Calculated properties

formula; symmetry; case; experiment; functional; remark; result
MgPbSSe; P-6m2, no. 187; biaxially strained by +0.8% in the (0001) plane; -; GGA-PBEsol; -; "length of lattice vector a 3.950 angstrom; lattice constant c 13.76 angstrom; calculated density 6.117 g/cc; average nearest-neighbour interatomic distance 2.808 angstrom; d_min(Se–first shell) 2.731 angstrom; maximum distance from Se to its first-shell neighbors 3.050 angstrom"
Zr2VS4Se2; Cm, no. 8; -; -; rev-vdW-DF2; -; "density of electronic states g(E) within roughly 0.2 eV on either side of the Fermi level 0.472 states/eV per atom; near-EF spin polarization 88.38 %; max. atomic spin moment ms 1.057 Bohr magnetons"
Ge4SiC; P3m1, no. 156; biaxially strained by -2% in the (0001) plane; -; GFN1-xTB (tight binding); -; "density of electronic states g(E) within roughly 0.2 eV on either side of the Fermi level 0.140 states/eV per atom; E(ε) − E(0) 7.039 meV atom⁻¹; mean biaxial stress (tension positive) -3.024 GPa"
Y2Pd2O5; P4_2/m, no. 84; in the Y2Co2O5 lattice; -; PET-OMat-S (machine-learned potential); -; bulk modulus B 203 GPa
CdIn2SiO6; R3, no. 146; -; -; GGA-PBEsol; -; average electron effective mass 0.20 m0
AgGaCl4; P-1; -; -; r²SCAN+D3(BJ); doubtful: it includes the strain energy of another functional's geometry; ΔEf -1.14 eV/atom
Cs4Sr2Cl4IBr3; Amm2, no. 38; -; -; DD-RSH-CAM; -; calculated bandgap energy 7.01 eV
EuCa2Sn4; Immm, no. 71; -; -; GGA-PBEsol; without LO-TO splitting; highest optical phonon frequency at Γ 197 cm⁻¹
Sr9Cd4Bi9; Pbam, no. 55; -; -; WC; -; calculated bandgap energy 0.00 eV
Pd8Sn3Pb; Pm, no. 6; uniaxial strain ε = -3% along [100]; -; PET-OMat-S (machine-learned potential); -; "E(ε) − E(0) 3.276 meV atom⁻¹; uniaxial normal stress (compression negative) -2.146 GPa"
Ta; Im-3m, no. 229; biaxially strained by +1% in the (111) plane; -; EAM (force field); -; "E(ε) − E(0) 3.758 meV atom⁻¹; mean biaxial stress (tension positive) 3.443 GPa"
BaIn2B2O7; Cmcm, no. 63; in the BaGa2B2O7 lattice; -; r²SCAN; doubtful; hole conductivity effective mass (directional harmonic mean) 2.869 m0
CaCo7O12; Im-3, no. 204; -; -; GGA-PBEsol; not the ground state; calculated bandgap energy 0.00 eV
PdPtIn3; P2/m, no. 10; -; -; PET-OMat-S (machine-learned potential); -; bulk modulus B 90 GPa
MgSnO3; P4/mbm; -; -; HSE; -; "calculated direct gap Eg,dir 3.448 eV; median of the energy distribution of optical transitions 10.64 eV"
CsBrF6; R-3m; -; -; GGA-PBEsol; -; median of the energy distribution of optical transitions 7.122 eV
PdAu4Ag; F-43m, no. 216; -; -; WC; doubtful: it includes the strain energy of another functional's geometry; ΔEf 0.18 eV/atom
CrN; I4/mmm; -2% biaxial strain in the (110) plane; unstrained CrN (NaCl type, Fm-3m): density 6.1 g/cm³ (X-ray density, X-ray powder diffraction); r²SCAN; -; "length of lattice vector a 2.927 angstrom; lattice constant c 4.061 angstrom; calculated density 6.305 g/cc; average nearest-neighbour interatomic distance 2.030 angstrom; d_min(N–first shell) 2.030 angstrom; maximum distance from N to its first-shell neighbors 2.096 angstrom"
PbMg5S4Se2; P3m1, no. 156; -; -; r²SCAN; -; "calculated density 3.357 g/cc; average nearest-neighbour interatomic distance 2.514 angstrom; length of lattice vector a 4.115 angstrom; lattice constant c 20.75 angstrom; ⟨d⟩ from the Mg site to its 4 NNs 2.483 angstrom"
BePbN2; I-42d, no. 122; in the BeGeN2 lattice; -; r²SCAN; -; bulk modulus B 373 GPa
LiHfRhGe; F-43m; -; -; GGA-PBEsol; -; "ν_VRH 0.298; longitudinal wave speed cL in a polycrystal 4.925 km/s; transverse wave speed cT in a polycrystalline solid 2.644 km/s; Debye temperature from elastic constants 359.2 K"
Ga4AlAs2Sb3; Imm2, no. 44; -; -; r²SCAN; -; ΔEf -0.31 eV/atom
CoAg4Al3; R3m; spins alternating (0001) planes; -; r²SCAN; -; average volume per atom 15.5 Å³ per atom
HfTiNbSn; P4mm, no. 99; biaxially strained by +1.6% in the (001) plane; -; HISS; -; calculated bandgap energy 0.00 eV
Sr3AsClBr2; P4/mmm, no. 123; biaxially strained by -0.5% in the (001) plane; -; MACE-MPA-0 (machine-learned potential); -; "E(ε) − E(0) 0.465 meV atom⁻¹; mean biaxial stress (tension positive) -0.434 GPa"
CoPd; R-3m, no. 166; at a pressure of 12 GPa; CoPd (phase not stated) at ambient pressure: ordered moment 2 μB (for Co, neutron diffraction); MN15-L; -; "density of electronic states g(E) within roughly 0.2 eV on either side of the Fermi level 0.844 states/eV per atom; mean Fermi velocity ⟨vF⟩ 4.317 10⁵ m/s; near-EF spin polarization -74.83 %; max. atomic spin moment ms 2.162 Bohr magnetons"
Sr4Sn3O10; I4/mmm, no. 139; biaxially strained by +1.6% in the (100) plane; -; r²SCAN; -; average electron effective mass 0.31 m0
CsVAs2O7; C2, no. 5; biaxially strained by +1.5% in the (010) plane; -; r²SCAN; -; "maximum distance from V to its first-shell neighbors 2.138 angstrom; εzz (z normal to the (010) plane) -1.061 %"
MgMnAu2; Fm-3m; -; -; SevenNet-l3i5 (machine-learned potential); -; "isotropic shear modulus μ (Hill approximation) 17.44 GPa; modulus of elasticity (Hill average) 49.62 GPa; C11 117.5 GPa; C12 101.1 GPa; C44 28.76 GPa; ν_VRH 0.422"
Pt4Rh2NiAl7; C2/m; -; -; HSE; -; density of electronic states g(E) within roughly 0.4 eV on either side of the Fermi level 0.315 states/eV per atom
Sc2TiO5; Cmcm; +0.8% biaxial strain in the (001) plane; -; SOGGA11; -; calculated direct gap Eg,dir 3.353 eV
Ti2NbCo6Ni3; R3m, no. 160; biaxially strained by +1% in the (11-20) plane; -; HSE; doubtful: the average over energy may be far from the value at the Fermi level itself, and can even change the other way; density of electronic states g(E) within roughly 0.4 eV on either side of the Fermi level 0.483 states/eV per atom